Computed values

| formula | system | functional | remark | result |
|---|---|---|---|---|
| a shorted capacitor of polar (Pca21) Hf0.5Zr0.5O2 (001) between RuAl(110) electrodes | 8 cation planes thick, ordered alloy, CsCl-type RuAl strained to fit the film, abrupt single-domain model, polarization counted from cubic fluorite, with 1/2 O removed and 1/2 N added for each outermost cation at its top interface, polarized away from the top interface | PBEsol on r2SCAN+rVV10 geometries | the same calculation in HSE06 missed its lab check | electron barrier Φ_e at the interface with negative bound polarization charge 1.40 eV; E_C − E_F at the interface that the polarisation points towards 1.42 eV; Schottky barrier for holes Φ_Bp (P away from the contact) 2.64 eV; p-type SBH (polarization into the interface) 2.62 eV |
| shorted FeCAP made of (001)-oriented Pca21 Hf0.5Zr0.5O2 and (111)-oriented, nitrogen-terminated TiN electrodes | cation-ordered monodomain film of 8 cation layers, rocksalt TiN electrodes strained to the film lattice, sharp interfaces, P relative to cubic fluorite | PBEsol on r2SCAN+rVV10 geometries | the same calculation in HSE06 missed its lab check; an electrode reconstructed | electron barrier Φ_e at the interface with negative bound polarization charge 2.41 eV; E_C − E_F at the interface that the polarisation points towards 3.85 eV; Schottky barrier for holes Φ_Bp (P away from the contact) 1.67 eV; p-type SBH (polarization into the interface) 0.23 eV |
| shorted FeCAP made of (111)-oriented Pca21 Hf0.5Zr0.5O2 and Ru(0001) electrodes | 6 cation planes thick, ordered alloy, hcp Ru strained to fit the film, abrupt single-domain model, polarization counted from cubic fluorite, with Sr in place of all the outermost cations and 1 O removed for each outermost cation at its top interface, polarized toward the top interface | LDA on r2SCAN+rVV10 geometries | the same calculation in HSE06 missed its lab check; rough, as the potential in the film isn't linear | electron barrier Φ_e at the interface with negative bound polarization charge 1.36 eV; E_C − E_F at the interface that the polarisation points towards 2.32 eV; Schottky barrier for holes Φ_Bp (P away from the contact) 2.69 eV; p-type SBH (polarization into the interface) 1.73 eV |
| shorted capacitor of monoclinic (P21/c) ZrO2 (001) between RuAl(110) electrodes | 8 cation planes thick, clamped to the polar phase's lattice, twofold axis a along the polar phase's long axis, CsCl-type RuAl strained to fit the film, abrupt single-domain model | r2SCAN+rVV10 | the same calculation in HSE06 missed its lab check | mean electron SBH of the two contacts 1.10 eV; hole barrier height averaged over both interfaces 3.08 eV |
| shorted capacitor of wurtzite Al0.67Sc0.33N (0001) on Pt(111) and under W-ended WN(0001) | 8 cation planes thick, ordered alloy with zigzag chains of the rarer cation, fcc Pt and NiAs-type WN strained to fit the film, abrupt single-domain model, polarized away from the top interface | TASK on r2SCAN+rVV10 geometries | the same calculation in HSE06 missed its lab check | electron barrier Φ_e at the interface with negative bound polarization charge 1.07 eV; E_C − E_F at the interface that the polarisation points towards 2.73 eV; Schottky barrier for holes Φ_Bp (P away from the contact) 2.98 eV; p-type SBH (polarization into the interface) 1.33 eV |
| a shorted capacitor of tetragonal (P4mm) PbZr0.5Ti0.5O3 (001) between Au(001) electrodes | 17 cation planes thick, ending in PbO, ordered alloy, fcc Au strained to fit the film, abrupt single-domain model | PBEsol on r2SCAN+rVV10 geometries | the same calculation in HSE06 missed its lab check | electron barrier Φ_e at the interface with negative bound polarization charge 1.93 eV; E_C − E_F at the interface that the polarisation points towards 0.84 eV; Schottky barrier for holes Φ_Bp (P away from the contact) 0.49 eV; p-type SBH (polarization into the interface) 1.57 eV |
| (0001)-oriented wurtzite Ga0.67Sc0.33N between short-circuited titanium-terminated TiC(111) electrodes | monodomain film with 8 cation planes, chemically ordered with the minority cation in zigzag chains, lattice mismatch taken up by straining the rocksalt TiC | LDA on r2SCAN+rVV10 geometries | the same calculation in HSE06 missed its lab check; the electrode is strained by up to 6.3%; an interface reacted; rough, as the potential in the film isn't linear | electron barrier Φ_e at the interface with negative bound polarization charge 1.02 eV; E_C − E_F at the interface that the polarisation points towards 0.60 eV; Schottky barrier for holes Φ_Bp (P away from the contact) 2.04 eV; p-type SBH (polarization into the interface) 2.46 eV |
| a shorted capacitor of polar (Pca21) ZrO2 (111) between Ru(0001) electrodes | 6 cation planes thick, hcp Ru strained to fit the film, abrupt single-domain model, polarization counted from cubic fluorite, with 1/2 O added for each outermost cation at its top interface, polarized away from the top interface | HSE06 band edges on the r2SCAN+rVV10 line-up | this method missed its lab check | electron barrier Φ_e at the interface with negative bound polarization charge 2.53 eV; E_C − E_F at the interface that the polarisation points towards 2.31 eV; Schottky barrier for holes Φ_Bp (P away from the contact) 2.98 eV; p-type SBH (polarization into the interface) 3.20 eV |
| shorted FeCAP made of (001)-oriented Pca21 ZrO2 and (111)-oriented, titanium-terminated TiN electrodes | 8 cation planes thick, rock-salt TiN strained to fit the film, abrupt single-domain model, polarization counted from cubic fluorite, with 1/2 O removed and 1/2 N added for each outermost cation at its top interface, polarized away from the top interface | PBEsol on r2SCAN+rVV10 geometries | the same calculation in HSE06 missed its lab check; a band edge is near the Fermi level in r2SCAN+rVV10, so carriers may spill into the film; electrons in the film probably pin an interface's barrier | electron barrier Φ_e at the interface with negative bound polarization charge 0.82 eV; E_C − E_F at the interface that the polarisation points towards 0.23 eV; Schottky barrier for holes Φ_Bp (P away from the contact) 3.04 eV; p-type SBH (polarization into the interface) 3.63 eV |
| polar tetragonal (P4mm) KNbO3(001) slab between the (001) faces of two short-circuited rhodium electrodes | thickness 16 cation planes, terminated by NbO2 at the lower and KO at the upper interface, face-centered cubic rhodium strained to match the film, abrupt junctions, single domain, P spontaneously reversed to point to the top electrode | PBEsol on r2SCAN+rVV10 geometries | the same calculation in HSE06 missed its lab check; a band edge is near the Fermi level in r2SCAN+rVV10, so carriers may spill into the film | electron barrier Φ_e at the interface with negative bound polarization charge 0.08 eV; E_C − E_F at the interface that the polarisation points towards -0.04 eV; Schottky barrier for holes Φ_Bp (P away from the contact) 1.48 eV; p-type SBH (polarization into the interface) 1.59 eV |
| a shorted capacitor of wurtzite Al0.67Sc0.33N (0001) between Ti-ended TiN(111) electrodes | 8 cation planes thick, ordered alloy with zigzag chains of the rarer cation, rock-salt TiN strained to fit the film, single domain, with 1/3 F added for each outermost cation at its top interface, polarized away from the top interface | TASK on r2SCAN+rVV10 geometries | the same calculation in HSE06 missed its lab check; the electrode is strained by up to 5.6%; an interface reacted; a band edge is near the Fermi level in r2SCAN+rVV10, so carriers may spill into the film | electron barrier Φ_e at the interface with negative bound polarization charge 0.60 eV; E_C − E_F at the interface that the polarisation points towards 2.12 eV; Schottky barrier for holes Φ_Bp (P away from the contact) 3.34 eV; p-type SBH (polarization into the interface) 1.82 eV |
| a shorted capacitor of wurtzite Al0.67Sc0.33N (0001) between Mo(110) electrodes | 8 cation planes thick, ordered alloy with zigzag chains of the rarer cation, bcc Mo strained to fit the film, single domain, with Ga in place of all the outermost cations at its top interface, polarized toward the top interface | HSE06 band edges on the r2SCAN+rVV10 line-up | this method missed its lab check | electron barrier Φ_e at the interface with negative bound polarization charge 1.28 eV; E_C − E_F at the interface that the polarisation points towards 2.39 eV; Schottky barrier for holes Φ_Bp (P away from the contact) 2.97 eV; p-type SBH (polarization into the interface) 1.86 eV |
| (100)-oriented t-HfO2 (P42/nmc) between two rhodium (110) electrodes shorted together | 8 cation planes thick, polar-phase lattice imposed, pseudocubic Miller indices, fourfold axis in the interface plane along the polar phase's long axis, fcc rhodium strained to the film, atomically sharp single-domain model | RPBE on r2SCAN+rVV10 geometries | the same calculation in HSE06 missed its lab check | mean electron SBH of the two contacts 2.11 eV; hole barrier height averaged over both interfaces 2.70 eV |
| a shorted capacitor of polar (Pca21) Hf0.5Zr0.5O2 (001) between ZrN(110) electrodes | 8 cation planes thick, ordered alloy, rock-salt ZrN strained to fit the film, abrupt single-domain model, polarization counted from cubic fluorite | LDA on r2SCAN+rVV10 geometries | the same calculation in HSE06 missed its lab check; the electrode is strained by up to 6.4%; an electrode reconstructed | electron barrier Φ_e at the interface with negative bound polarization charge 0.89 eV; E_C − E_F at the interface that the polarisation points towards 0.67 eV; Schottky barrier for holes Φ_Bp (P away from the contact) 3.09 eV; p-type SBH (polarization into the interface) 3.32 eV |
| shorted MIM capacitor with a wurtzite AlN(0001) dielectric and Pt(111) electrodes | 8 cation planes thick, fcc Pt strained to fit the film, abrupt single-domain model, with 1/3 N removed for each outermost cation at its top interface, polarized away from the top interface | RPBE on r2SCAN+rVV10 geometries | the same calculation in HSE06 missed its lab check; an electrode reconstructed | electron barrier Φ_e at the interface with negative bound polarization charge 2.50 eV; E_C − E_F at the interface that the polarisation points towards 2.98 eV; Schottky barrier for holes Φ_Bp (P away from the contact) 1.85 eV; p-type SBH (polarization into the interface) 1.37 eV |
| shorted VN/PbTiO3/VN ferroelectric capacitor (tetragonal P4mm film, all layers (001)-oriented) | 16 cation planes thick, ending in TiO2 below and PbO above, rock-salt VN strained to fit the film, abrupt single-domain model, polarized away from the top interface | r2SCAN+rVV10 | the same calculation in HSE06 missed its lab check; the electrode is strained by up to 5.3%; sensitive to the k-mesh; carriers spilled into the film in r2SCAN+rVV10, so barriers and fields reflect a pinned band edge, not the interface | electron barrier Φ_e at the interface with negative bound polarization charge -0.16 eV; E_C − E_F at the interface that the polarisation points towards -0.22 eV; Schottky barrier for holes Φ_Bp (P away from the contact) 2.17 eV; p-type SBH (polarization into the interface) 2.23 eV |